When a N-for-O substitution (N(O)) (3-fold site) in ScHO2 (Cmc2_1, No. 36) (12.5% N substitution) is calculated with r2SCAN+D3(BJ) (remark: doubtful), the maximum site-projected spin moment is 0.582 Bohr magnetons.